compound & symmetry & theory & remark & result \\
\hline
Rb$_{3}$LuBr$_{5}$Cl & #1 & HSE06 & - & calculated band gap 5.54 eV \\
Ba$_{3}$Ga$_{4}$O$_{9}$ & #166 & PBEsol & without LO-TO splitting & highest zone-center phonon 679 cm-1 \\
Al4Si4As3P & Cm & r2SCAN & doubtful & electron effective mass 0.34 m_e \\
Pb2SeS & C2/m & PBEsol & - & lowest optical phonon at the zone centre (negative if imaginary) 39.94 cm⁻¹ \\